DFT results

Compound, Symmetry, Case, Method, Result, measured
Pr₂Ni₂Cd, "P4/mbm, #127", -, linear response in r²SCAN, EPC constant λ 0.47, -
In₄SbTe₃, "I4/mmm, #139", -, r²SCAN+rVV10, "E_p,mid/E_p,max of the three principal plasma energies 1; α_sol (flat surface) 41 %; plasmonic quality factor −ε_1/ε_2 at 300 nm 0.69", -
BiRhTe, P213, "temperature: 600, bands: hse06", "Boltzmann transport with scattering in proportion to the density of states (r²SCAN's bands fitted to HSE06's, with spin-orbit coupling)", Seebeck coefficient S at 600 K and zero doping for a scattering rate proportional to the density of states 201 μV K⁻¹, -
ZrTi₂O₆, "P1, #1", -, DFT-r2SCAN, calculated density 4.79 g/cm3; ΔE vs. competing phases 32 meV per atom; E_coh 7.00 eV atom⁻¹, "ZrTi2O6 (srilankite, Pbcn): density 4.77 g/cm³"